Formula & Space group & System & Method & Remark & Result \\
\hline
Zn2Si2PSbAs2 & C2 & - & PBEsol+D3(BJ) & - & reciprocal of the direction-averaged inverse hole effective mass 0.165 m₀; ΔE$_{mix}$ vs. C2 Zn$_2$Si$_2$PAs$_3$ and C2 Zn$_2$Si$_2$PSb$_3$ 7.368 meV atom⁻¹ \\
WInO4 & Cmmm & (010) surface, 14.1 Å film & HSE06 & - & work function 4.32 eV \\
(110) SrGeN$_2$ surface & I$\bar{4}$2d, No. 122 & 4.0 Å film & HSE06 & - & calculated min. direct gap 2.506 eV \\
CaTi2O4 & Cmcm & Mn substituting for Ti, 1 in 12 & HSE06 & - & density of states N(E) averaged over approximately E$_F$ ± 0.4 eV 0.030 states/eV per atom; spin polarization around the Fermi energy 49.25 %; net spin magnetisation per cell 3 μB; highest spin moment of any atom 4.257 μB \\
Nb3Cu2Al4 & C2/m & - & PBEsol & - & calculated E$_g$ 0.00 eV \\
Ba6Zn2HgIn3 & Immm & - & r²SCAN-L & - & density of states N(E) averaged over approximately E$_F$ ± 0.4 eV 0.744 states/eV per atom \\
OsO$_2$Cl$_2$ & I4/mmm, No. 139 & - & r²SCAN+D3(BJ)-ATM & - & density of states N(E) averaged over approximately E$_F$ ± 0.2 eV 0.609 states/eV per atom; spin polarization around the Fermi energy -43.58 %; highest spin moment of any atom 0.272 μB \\
WTi2O6 & - & (10-10) film, about 13 Å thick (on the ordered crystal's own axes), with Mo for the outermost Ti & r2SCAN & doubtful & work function 3.37 eV \\
FeSi2 & Cmce & Li substituting for Si (site 1 of 2), 1 in 16 & r2SCAN & - & lattice parameter along the a axis 9.833 angstrom; length of lattice vector b 7.749 angstrom; c-axis length 7.790 angstrom; average nearest-neighbor distance at the 9-coordinate dopant site 2.469 angstrom; ΔV$_{atom}$/V$_{atom}$ 1.199 % \\
TiNi$_5$ & F$\bar{4}$3m, No. 216 & - & HSE06 & - & B$_0$ 209 GPa \\
(0001) RhCu$_2$ surface & P$\bar{3}$m1, No. 164 & 6.3 Å film & PBEsol & - & work function 5.13 eV \\
K$_2$BF$_6$ & Cm, No. 8 & - & PET-MAD-S 1.6 (machine-learned potential) & - & volume 14.5 Å³ per atom \\
Cs2TcBr4I2 & I4/mmm & (100) surface, 7.8 Å film & r2SCAN & - & work function 5.55 eV \\
ordered Cd$_{0.2}$Hg$_{0.8}$S$_{0.4}$Se$_{0.6}$ & Imm2, No. 44 & neutral Hg vacancy (site 1 of 4), 30-atom cell, from the pure elements & PET-OMat-S (machine-learned potential) & - & energy of formation 2.16 eV \\
ordered ScHf$_{1.5}$Zr$_{0.5}$Al$_3$ & Imm2, No. 44 & - & r2SCAN & - & density of states N(E) averaged over approximately E$_F$ ± 0.4 eV 0.702 states/eV per atom; ΔE$_{mix}$ vs. Imma ScZr$_2$Al$_3$ and Imma ScHf$_2$Al$_3$ 2.942 meV atom⁻¹ \\
Th2S2SeH2 & R-3m & sheet, 1 layer & TASK & - & reciprocal of the direction-averaged inverse hole effective mass 1.043 m₀ \\